{"compound": "GaF3(01-12), fivefold site", "system": "reaction Ga* + 3 F* + 3 Al(CH3)3(g) → Ga vacancy + Ga(CH3)3(g) + 3 AlF(CH3)2(g) at a top Ga atom (originally bonded to 5 F), surface unit cell of 2.01 nm²", "method": "ωB97M-V//r2SCAN+rVV10", "remark": "r2SCAN+rVV10 missed its lab check on which materials etch", "overall reaction energy per atom removed [eV]": 1.01}
{"compound": "fluorinated α-Al2O3(0001) with 10.2 F/nm²", "system": "reaction Al* + 3 F* + 2 Ga(NMe2)3(g) → Al vacancy + AlF(NMe2)2(g) + 2 GaF(NMe2)2(g) at a top Al atom (originally bonded to 3 F and 3 O), after surface restructuring, in a cell of 1.37 nm²", "method": "rev-vdW-DF2//r2SCAN+rVV10", "remark": "r2SCAN+rVV10 missed its lab check on which materials etch; the starting site has a lower form; the surface has many rebuilt forms, and lower ones may exist", "overall reaction energy per atom removed [eV]": 4.55}
{"compound": "a-HfF4", "system": "reaction Hf* + 4 F* + 3 SiH4(g) → Hf vacancy + HfH3F(g) + 3 SiH3F(g) at a top Hf atom (originally bonded to 6 F), surface unit cell of 1.39 nm²", "method": "HSE06-D3(BJ)//r2SCAN+rVV10", "remark": "r2SCAN+rVV10 missed its lab check on which materials etch; one site of one small amorphous model", "overall reaction energy per atom removed [eV]": 6.12}
{"compound": "bixbyite-structure In2O3(111) fluorinated to 3.4 F per nm²", "system": "reaction In* + 3 F* + 2 CO(g) → In vacancy + InF3(CO)2(g) at a top In atom (originally bonded to 3 O and 3 F), surface unit cell of 1.78 nm²", "method": "ωB97M-V//r2SCAN+rVV10", "remark": "not checked against measurements", "overall reaction energy per atom removed [eV]": 5.79}
{"compound": "fluorinated (-111) surface of monoclinic ZrO2 with 18.0 F atoms per nm²", "system": "reaction Zr* + 4 F* + 3 SiBr4(g) → Zr vacancy + ZrFBr3(g) + 3 SiFBr3(g) at a top Zr atom (originally bonded to already come out onto the surface, 6.4 Å from its site, and has 6 F), after surface restructuring, in a cell of 1.33 nm²", "method": "RPBE//r2SCAN+rVV10", "remark": "r2SCAN+rVV10 missed its lab check on which materials etch; the surface has many rebuilt forms, and lower ones may exist; the surface is metastable, as it has a lower form", "overall reaction energy per atom removed [eV]": 0.23}
{"compound": "bulk solid ScF3", "space_group": "Pm-3m", "system": "etch reaction ScF3(s) + 3 HCOOH(g) → Sc(HCOO)3(g) + 3 HF(g)", "method": "ωB97M-V//r2SCAN+rVV10", "remark": "only r2SCAN+rVV10 has a lab check's verdict", "overall reaction energy per atom removed [eV]": 3.37}
{"compound": "fluorinated wz-ZnO(10-10), 11.9 F nm⁻²", "system": "reaction Zn* + 2 F* + Si(CH3)3(OCH3)(g) → Zn vacancy + ZnF(OCH3)(g) + SiF(CH3)3(g) at a top Zn atom (originally bonded to 4 F and 1 O), surface unit cell of 1.34 nm²", "method": "r2SCAN+rVV10", "remark": "this method missed its lab check on which materials etch; the surface is metastable, as it has a lower form", "overall reaction energy per atom removed [eV]": 2.58}
{"compound": "(11-20)-oriented α-AlF3", "system": "reaction Al* + 3 F* + 2 H2(g) → Al vacancy + AlH2F(g) + 2 HF(g) at a top Al atom (originally bonded to 5 F), surface unit cell of 1.39 nm²", "method": "ωB97M-V//r2SCAN+rVV10", "remark": "r2SCAN+rVV10 missed its lab check on which materials etch", "overall reaction energy per atom removed [eV]": 7.32}
{"compound": "bulk solid NiCl2", "space_group": "R-3m", "system": "etch reaction NiCl2(s) + iPrOH(g) → NiCl(OiPr)(g) + HCl(g)", "method": "ωB97M-V//r2SCAN+rVV10", "remark": "only r2SCAN+rVV10 has a lab check's verdict", "overall reaction energy per atom removed [eV]": 3.31}
{"compound": "bulk solid ZrF4", "space_group": "C2/c", "system": "etch reaction ZrF4(s) + Htfac(g) → ZrF3(tfac)(g) + HF(g) (tfac = trifluoroacetylacetonate)", "method": "r2SCAN+rVV10", "overall reaction energy per atom removed [eV]": 2.47}
{"compound": "bulk solid MnCl2", "space_group": "R-3m", "system": "etch reaction MnCl2(s) + PMe3(g) → MnCl2(PMe3)(g)", "method": "r2SCAN+rVV10", "overall reaction energy per atom removed [eV]": 1.13}
{"compound": "amorphous HfO2 film surface carrying 6.7 fluorine atoms per nm²", "system": "reaction Hf* + 4 F* + 2 Zn(C2H5)2(g) → Hf vacancy + HfF2(C2H5)2(g) + 2 ZnF(C2H5)(g) at a top Hf atom (originally bonded to 5 F and 1 O), surface unit cell of 1.19 nm²", "method": "r2SCAN+rVV10", "remark": "this method missed its lab check on which materials etch; one patch of a glass that a learned potential made; the surface is metastable, as it has a lower form", "overall reaction energy per atom removed [eV]": 6.53}
{"compound": "bulk solid LaF3", "space_group": "P-3c1", "system": "etch reaction LaF3(s) + CH3COOH(g) → LaF2(CH3COO)(g) + HF(g)", "method": "r2SCAN+rVV10", "overall reaction energy per atom removed [eV]": 4.36}
{"compound": "β-ZrF4(100) with one added ZrF4 unit", "system": "reaction Zr* + 4 F* + 3 Al(CH3)3(g) → ZrF(CH3)3(g) + 3 AlF(CH3)2(g) at the added Zr atom (originally bonded to 6 F), 1.54 nm² cell", "method": "ωB97M-V//r2SCAN+rVV10", "remark": "r2SCAN+rVV10 missed its lab check on which materials etch", "overall reaction energy per atom removed [eV]": 2.98}
{"compound": "bulk solid InF3", "space_group": "R-3c", "system": "etch reaction InF3(s) + 2 HCl(g) → InFCl2(g) + 2 HF(g)", "method": "rev-vdW-DF2//r2SCAN+rVV10", "remark": "only r2SCAN+rVV10 has a lab check's verdict", "overall reaction energy per atom removed [eV]": 1.73}
{"compound": "bulk solid YF3", "space_group": "Pnma", "system": "etch reaction YF3(s) + HI(g) → YF2I(g) + HF(g)", "method": "r2SCAN+rVV10", "overall reaction energy per atom removed [eV]": 4.82}
{"compound": "fluorinated (110) surface of rutile SnO2 bearing 9.3 F atoms per nm²", "system": "reaction Sn* + 4 F* + Hacac(g) → Sn vacancy + SnF3(acac)(g) + HF(g) at a top Sn atom (originally bonded to 5 O and 1 F), surface unit cell of 1.29 nm²", "method": "r2SCAN+rVV10", "remark": "this method missed its lab check on which materials etch; sensitive to the slab's thickness", "overall reaction energy per atom removed [eV]": 5.44}
{"compound": "LiF(100)", "system": "reaction Li* + F* + Si(CH3)3(OCH3)(g) → Li vacancy + Li(OCH3)(g) + SiF(CH3)3(g) at a top Li atom (originally bonded to 5 F), surface unit cell of 1.18 nm²", "method": "ωB97M-V//r2SCAN+rVV10", "remark": "r2SCAN+rVV10 missed its lab check on which materials etch", "overall reaction energy per atom removed [eV]": 4.29}
{"compound": "fluorinated β-Ga2O3(010), with 11.6 F per nm²", "system": "reaction Ga* + 3 F* + DME(g) → Ga vacancy + GaF3(DME)(g) (DME = 1,2-dimethoxyethane) at a top Ga atom (originally bonded to 3 F and 2 O), 1.37 nm² cell", "method": "rev-vdW-DF2//r2SCAN+rVV10", "remark": "not checked against measurements; the surface is metastable, as it has a lower form", "overall reaction energy per atom removed [eV]": 2.70}
{"compound": "Ru(0001) slab with an adatom", "system": "reaction Ru* + 2 HCl(g) + 2 CO(g) → RuCl2(CO)2(g) + H2(g) at the added Ru atom (originally bonded to 3 Ru), surface unit cell of 1.57 nm²", "method": "r2SCAN+rVV10", "remark": "not checked against measurements", "overall reaction energy per atom removed [eV]": -2.56}
{"compound": "CoCl2(10-14)", "system": "reaction Co* + 2 Cl* + Hacac(g) → Co vacancy + CoCl(acac)(g) + HCl(g) at a top Co atom (originally bonded to 5 Cl), 1.49 nm² cell", "method": "r2SCAN+rVV10", "remark": "this method missed its lab check on which materials etch", "overall reaction energy per atom removed [eV]": 2.45}
{"compound": "ZnF2(110) + 1 ZnF2 unit", "system": "reaction Zn* + 2 F* + 2 Sn(acac)2(g) → Zn(acac)2(g) + 2 SnF(acac)(g) at the added Zn atom (originally bonded to 5 F), surface unit cell of 1.65 nm²", "method": "r2SCAN+rVV10", "remark": "this method missed its lab check on which materials etch", "overall reaction energy per atom removed [eV]": 1.00}